{"formula": "Pd₃B", "sg": "Pnma", "case": "(010) face, slab: large", "xc": "DFT-r2SCAN", "H adsorption energy (r2SCAN) [eV]": -0.29, "S adsorption energy (r2SCAN) [eV]": -0.94, "E_ads(H) − E_ads(S) (r2SCAN) [eV]": 0.65}
{"formula": "Ta5WCrC5", "sg": "Cm", "case": "(010) surface", "xc": "DFT-r2SCAN", "H adsorption energy (r2SCAN) [eV]": -1.29, "S adsorption energy (r2SCAN) [eV]": -3.79, "E_ads(H) − E_ads(S) (r2SCAN) [eV]": 2.50}
{"formula": "Rh3Pt4As8P6", "sg": "P2/m", "case": "(170) surface", "xc": "DFT-r2SCAN", "H adsorption energy (r2SCAN) [eV]": -0.61}
{"formula": "In2Zr6P3S6", "sg": "R-3", "case": "(0001) surface, slab: large", "xc": "DFT-r2SCAN", "H adsorption energy (r2SCAN) [eV]": 0.85}
{"formula": "Ta₂AuN", "sg": "P3̄m1", "case": "(0001) face, slab: large", "xc": "DFT-r2SCAN", "H adsorption energy (r2SCAN) [eV]": 0.03}
{"formula": "TaNi₄Pb", "sg": "P4/nmm", "case": "(001) face, slab: large", "xc": "DFT-r2SCAN", "H adsorption energy (r2SCAN) [eV]": -0.41, "S adsorption energy (r2SCAN) [eV]": -0.40, "E_ads(H) − E_ads(S) (r2SCAN) [eV]": -0.01}
{"formula": "Ti3Re2AuHg", "sg": "Cmmm", "case": "(010) surface, slab: large", "xc": "DFT-r2SCAN", "H adsorption energy (r2SCAN) [eV]": 0.08}
{"formula": "Pd4AgHg3", "sg": "P4/mmm", "case": "(100) surface, slab: large", "xc": "DFT-r2SCAN", "H adsorption energy (r2SCAN) [eV]": -0.13, "S adsorption energy (r2SCAN) [eV]": -0.98, "E_ads(H) − E_ads(S) (r2SCAN) [eV]": 0.85}
{"formula": "FeNi₄Zn₂B₂As", "sg": "P4/mbm", "case": "(110) face, slab: large", "xc": "DFT-r2SCAN", "H adsorption energy (r2SCAN) [eV]": -0.11, "*CO adsorption energy ΔE from r2SCAN [eV]": -1.14, "r2SCAN adsorption energy of H relative to that of CO [eV]": 1.04}
{"formula": "Pd₂PtB", "sg": "C2/c", "xc": "DFT-r2SCAN", "H adsorption energy (r2SCAN) [eV]": -0.47, "S adsorption energy (r2SCAN) [eV]": -1.47, "E_ads(H) − E_ads(S) (r2SCAN) [eV]": 1.00}
{"formula": "RhPt₂As₄P₂", "sg": "Pbca", "case": "slab: large", "xc": "DFT-r2SCAN", "remark": "−0.66 eV and −0.77 eV on other faces", "H adsorption energy (r2SCAN) [eV]": -0.35}
{"formula": "MnP-type cobalt arsenide", "case": "(011) face, slab: large", "xc": "DFT-r2SCAN", "H adsorption energy (r2SCAN) [eV]": -0.18, "S adsorption energy (r2SCAN) [eV]": -0.47, "E_ads(H) − E_ads(S) (r2SCAN) [eV]": 0.29}
{"formula": "CsRuIrSi₂", "sg": "I4̄m2", "case": "(001) face, slab: large", "xc": "DFT-r2SCAN", "H adsorption energy (r2SCAN) [eV]": -0.66, "*CO adsorption energy ΔE from r2SCAN [eV]": -0.91, "r2SCAN adsorption energy of H relative to that of CO [eV]": 0.25}
{"formula": "Co₄GeAs₃", "sg": "Pm", "case": "(011) face, slab: large", "xc": "DFT-r2SCAN", "H adsorption energy (r2SCAN) [eV]": -0.30, "S adsorption energy (r2SCAN) [eV]": -1.02, "E_ads(H) − E_ads(S) (r2SCAN) [eV]": 0.72}
{"formula": "PdAu₁₉Tl₉PbAs₄P₁₆", "sg": "Pm", "case": "(001) face, slab: large", "xc": "DFT-r2SCAN", "H adsorption energy (r2SCAN) [eV]": -0.06, "*CO adsorption energy ΔE from r2SCAN [eV]": -0.49, "r2SCAN adsorption energy of H relative to that of CO [eV]": 0.43}
{"formula": "Ni₃Ru₃Al₄Te₂", "sg": "P4̄m2", "case": "(001) face, slab: large", "xc": "DFT-r2SCAN", "H adsorption energy (r2SCAN) [eV]": -0.12, "*OOH adsorption energy ΔE from r2SCAN [eV]": 4.60, "r2SCAN adsorption energy of H relative to that of OOH [eV]": -4.72}
{"formula": "FeCuGa₂", "sg": "Fm3̄m", "case": "(110) face, slab: large", "xc": "DFT-r2SCAN", "H adsorption energy (r2SCAN) [eV]": 0.01}
{"formula": "GeTa₄Mo₄Se₁₅", "sg": "Cm", "case": "(001) face, slab: large", "xc": "DFT-r2SCAN", "H adsorption energy (r2SCAN) [eV]": -0.25}
{"formula": "FeCo3Si8", "sg": "Pm-3m", "case": "(111) surface, slab: large", "xc": "DFT-r2SCAN", "H adsorption energy (r2SCAN) [eV]": -0.61}
{"formula": "MgMnAl2", "sg": "P4/nmm", "case": "(001) surface, slab: large", "xc": "DFT-r2SCAN", "H adsorption energy (r2SCAN) [eV]": -0.09, "N adsorption energy (r2SCAN) [eV]": -2.35, "E_ads(H) − E_ads(N) (r2SCAN) [eV]": 2.26}
{"formula": "Nb₂Si₃As", "sg": "Cmcm", "case": "(010) face, slab: large", "xc": "DFT-r2SCAN", "H adsorption energy (r2SCAN) [eV]": 0.00, "*CO adsorption energy ΔE from r2SCAN [eV]": -0.53, "r2SCAN adsorption energy of H relative to that of CO [eV]": 0.54}
{"formula": "Co9Ge4B2", "sg": "I-42m", "case": "(110) surface", "xc": "DFT-r2SCAN", "H adsorption energy (r2SCAN) [eV]": -0.63, "S adsorption energy (r2SCAN) [eV]": -2.27, "E_ads(H) − E_ads(S) (r2SCAN) [eV]": 1.64}
{"formula": "Pt₂Cd₅", "sg": "Ibam", "case": "(121) face, slab: large", "xc": "DFT-r2SCAN", "H adsorption energy (r2SCAN) [eV]": -0.34, "*CO adsorption energy ΔE from r2SCAN [eV]": -1.10, "r2SCAN adsorption energy of H relative to that of CO [eV]": 0.76}
{"formula": "Ta₂NbAu₄", "sg": "I4/mmm", "case": "(001) face, slab: large", "xc": "DFT-r2SCAN", "H adsorption energy (r2SCAN) [eV]": 0.20, "Cl adsorption energy (r2SCAN) [eV]": -0.80, "E_ads(H) − E_ads(Cl) (r2SCAN) [eV]": 0.99}